First-principles data

MS1 run on Ti3Rh2Pd (P4/mmm) finished: density of states within about 0.2 eV of the Fermi level = 1.195 states/eV per atom
r2SCAN run on Mg₄CuGa (C2/c), (001) surface plane, 9.5 Å film finished: density of states within about 0.2 eV of the Fermi level = 0.404 states/eV per atom
HSE12s run on Y2Sb, (001) film, about 8 Å thick finished: density of states within about 0.2 eV of the Fermi level = 0.763 states/eV per atom
HSE06 run on Au₃In₅Sn, film with its surfaces parallel to the (010) planes, about 14 Å thick ({110} on the underlying cubic axes), with Sb for the outermost In (remark: doubtful) finished: density of states within about 0.2 eV of the Fermi level = 0.291 states/eV per atom
PBEsol run on Ti₄AlGeN₂ (P6̄m2), (112̄0) surface plane, 7.4 Å film finished: density of states within about 0.2 eV of the Fermi level = 0.595 states/eV per atom
r2SCAN run on V₃Mo₃Sb₂ (R32) finished: density of states within about 0.2 eV of the Fermi level = 0.636 states/eV per atom
r2SCAN run on NiCuTe, film with its surfaces parallel to the (001) planes, about 12 Å thick (on the ordered crystal's own axes) finished: density of states within about 0.2 eV of the Fermi level = 0.606 states/eV per atom
r2SCAN run on V₂Mo₃Cr₄ (P3̄m1) finished: density of states within about 0.2 eV of the Fermi level = 0.508 states/eV per atom
r2SCAN run on HfTi2C2N (P3m1), (11-20) surface, 6.2 Å film finished: density of states within about 0.2 eV of the Fermi level = 0.516 states/eV per atom
r2SCAN run on La2Ru2Al (Immm), (100) surface, 8.0 Å film finished: density of states within about 0.2 eV of the Fermi level = 0.538 states/eV per atom
PBEsol run on Sc2RuIn (P4/mmm), (110) surface, 9.2 Å film finished: density of states within about 0.2 eV of the Fermi level = 0.773 states/eV per atom
PBEsol run on Pd₆AlSn₂ (P6̄2m), (101̄0) surface plane, 12.1 Å film finished: density of states within about 0.2 eV of the Fermi level = 0.365 states/eV per atom
LDA run on IrRh₂Pt (R3̄m) finished: density of states within about 0.2 eV of the Fermi level = 1.314 states/eV per atom, mean Fermi velocity = 4.553 10⁵ m/s
HSE06 run on Pd2InAl, (110) film, about 9 Å thick, with Hf for the outermost Al finished: density of states within about 0.2 eV of the Fermi level = 0.441 states/eV per atom
r2SCAN run on HfCu₂Al (P6₃/mmc), (101̄0) surface plane, 10.8 Å film finished: density of states within about 0.2 eV of the Fermi level = 0.452 states/eV per atom
r2SCAN run on MgAgCu (P4/nmm) finished: density of states within about 0.2 eV of the Fermi level = 0.296 states/eV per atom
SG4 run on ScAg₂Zn (Cmcm) finished: density of states within about 0.2 eV of the Fermi level = 0.596 states/eV per atom
PBEsol+SOC run on Co₂Se₃, film with its surfaces parallel to the (0001) planes, about 10 Å thick, with Cr for the outermost Co (remark: doubtful: the cells may differ in a second way, such as a distortion that only some of them made, so their differences needn't come from the stated change) finished: density of states within about 0.2 eV of the Fermi level = 0.574 states/eV per atom
r2SCAN run on BaPtAuBiSb (P21/m) finished: density of states within about 0.2 eV of the Fermi level = 0.341 states/eV per atom
r2SCAN run on TbTi₂Ga₄ (I4/mmm), (101) surface plane, 4.2 Å film finished: density of states within about 0.2 eV of the Fermi level = 0.815 states/eV per atom, spin polarisation near the Fermi level = -8.02 %, largest spin moment on one atom = 6.060 μB
r2SCAN+rVV10 run on Ca₃CuN₂O (P4/mmm), (110) surface plane, 4.9 Å film finished: density of states within about 0.2 eV of the Fermi level = 0.739 states/eV per atom
PBEsol run on LaAl₂Ge₂ (P3̄m1), (112̄0) surface plane, 6.4 Å film finished: density of states within about 0.2 eV of the Fermi level = 0.337 states/eV per atom
r2SCAN run on Ta₄WMo, film with its surfaces parallel to the (110) planes, about 9 Å thick, with Cr for the outermost W finished: density of states within about 0.2 eV of the Fermi level = 0.834 states/eV per atom, spin polarisation near the Fermi level = -5.17 %
HSE06 run on HfIrIn (P6̄2m), (101̄0) surface plane, 8.8 Å film finished: density of states within about 0.2 eV of the Fermi level = 0.197 states/eV per atom